DFT results

Within r2SCAN-D4//ωB97X-D3(BJ), the gas-phase dissociative electron attachment e⁻ + NMe2Pr → nPr⁻ + NMe2 (parent molecule: N,N-dimethylpropylamine) (remark: not checked against measurements) is found to have a thermodynamic threshold (T = 0 K) of 3.08 eV.

Within ωB97M-V//ωB97X-D3(BJ), the gas-phase ion-pair formation e⁻ + Ru(CO)3(thf) → Ru(CO)3⁻ + THF⁺ + e⁻ (thf: tetrahydrofuran) (remark: not checked against measurements) is found to have a thermodynamic threshold (T = 0 K) of 8.86 eV.

the gas-phase dissociative ionization e⁻ + AsH(vinyl) → As(vinyl) + H⁺ + 2 e⁻ was studied in B2GP-PLYP-D3(BJ)//ωB97X-D3(BJ) (remark: not checked against measurements), where its thermodynamic threshold (T = 0 K) equals 16.42 eV.

Within r2SCAN-D4//ωB97X-D3(BJ), dissociative electron ionisation of an isolated GeH(NH2)2 molecule into Ge(NH2)2⁺, atomic hydrogen and 2 outgoing electrons (remark: not checked against measurements) is found to have a thermodynamic threshold (T = 0 K) of 9.80 eV.

the gas-phase dissociative ionization e⁻ + Hf(NMe2)3(OMe) → Hf(NMe2)3⁺ + OCH3 + 2 e⁻ was studied in B2GP-PLYP-D3(BJ)//ωB97X-D3(BJ) (remark: not checked against measurements), where its thermodynamic threshold (T = 0 K) equals 10.53 eV.

Within CCSD(T)//ωB97X-D3(BJ), the gas-phase dissociative electron attachment e⁻ + AlMe2(OH2) → AlMe(OH2)⁻ (as loosely held pieces) + CH3 (remark: not checked against measurements) is found to have a thermodynamic threshold (T = 0 K) of 2.05 eV.

Within CCSD(T)//ωB97X-D3(BJ), the gas-phase dissociative ionization e⁻ + AlH(OiPr) → Al(OiPr) + H⁺ + 2 e⁻ (remark: not checked against measurements) is found to have a thermodynamic threshold (T = 0 K) of 15.02 eV.

the gas-phase dissociative ionization e⁻ + WOCl4(NHMe2) → WCl4(NHMe2)⁺ + O + 2 e⁻ was studied in PBE0-D3(BJ)//ωB97X-D3(BJ) (remark: not checked against measurements), where its thermodynamic threshold (T = 0 K) equals 12.96 eV.

Within CCSD(T)//ωB97X-D3(BJ), the gas-phase ion-pair formation e⁻ + GaMe(NCO) → Ga(NCO)⁻ + CH3⁺ + e⁻ (remark: not checked against measurements) is found to have a thermodynamic threshold (T = 0 K) of 10.35 eV.

Within PBE0-D3(BJ)//ωB97X-D3(BJ), the gas-phase dissociative ionization e⁻ + SiH2Et2 → SiHEt2 + H⁺ + 2 e⁻ (remark: not checked against measurements) is found to have a thermodynamic threshold (T = 0 K) of 17.39 eV.

the gas-phase dissociative electron attachment e⁻ + HfCpMe3 → HfCpMe2⁻ + CH3 was studied in B2GP-PLYP-D3(BJ)//ωB97X-D3(BJ) (remark: not checked against measurements), where its thermodynamic threshold (T = 0 K) equals 2.98 eV.

gas-phase GeCl2⁺ production via e⁻ + GeCl2(NH3) → GeCl2⁺ + NH3 + 2e⁻ was studied in CCSD(T)//ωB97X-D3(BJ) (remark: not checked against measurements), where its thermodynamic threshold (T = 0 K) equals 10.99 eV.